Simulation summary

compound	case	method	hole mass (harmonic mean over directions) [m_e]
CdI2	sheet	PBEsol	0.704